{"compound": "VGa3", "space_group": "I4/mmm", "system": "(100) surface plane, 7.4-Å-thick slab", "method": "HSE06", "computed band gap [eV]": 0.00}
{"compound": "Ba2UMnO6", "space_group": "Fm-3m", "method": "HSE06", "remark": "doubtful", "computed widest gap near the Fermi level [eV]": 1.782}
{"compound": "V3Ru", "space_group": "Fm-3m", "system": "(110) surface plane, 4.2-Å-thick slab", "method": "r2SCAN+SOC", "remark": "doubtful", "density of states within about 0.2 eV of the Fermi level [states/eV per atom]": 0.953}
{"compound": "NbRu3Al2", "space_group": "P4/mmm", "system": "Ga_Al defect, sublattice concentration 1/8", "method": "r2SCAN+D3(BJ)", "density of states within about 0.4 eV of the Fermi level [states/eV per atom]": 0.405}
{"compound": "anti-rutile Ti2N", "system": "Nb_Ti defect, sublattice concentration 1/16", "method": "PBEsol", "density of states within about 0.4 eV of the Fermi level [states/eV per atom]": 0.496}
{"compound": "C14 TaCo2", "system": "Zn_Co defect (site 1 of 2), sublattice concentration 1/24", "method": "PBEsol", "substitution energy [eV]": 0.43}
{"compound": "CoPdSi4", "space_group": "R-3m", "system": "neutral Co vacancy, 24-atom cell, from the pure elements", "method": "PBEsol", "formation energy [eV]": 3.13}
{"compound": "MnNi2S6", "space_group": "C2/m", "system": "atomically thin sheet, N = 2 layers", "method": "MS1", "computed band gap [eV]": 0.45}
{"compound": "MgZnSe2", "space_group": "Pmn21", "system": "Al substituting for Zn, 25% Al", "method": "HSE06", "computed widest gap near the Fermi level [eV]": 2.590, "computed gap between filled and empty levels [eV]": 0.000}
{"compound": "PdNi2Al3", "space_group": "P4/mmm", "system": "(110) surface plane, 6.2-Å-thick slab", "method": "MACE-MPA-0 (machine-learned potential)", "surface energy [J/m2]": 1.35}
{"compound": "Cr3Fe", "space_group": "R-3m", "method": "MS1", "net magnetic moment [μB/atom]": 0.49}
{"compound": "Au2Sn", "space_group": "I4/mmm", "system": "(101) surface plane, 17.0-Å-thick slab", "method": "r²SCAN", "density of states within about 0.2 eV of the Fermi level [states/eV per atom]": 0.330}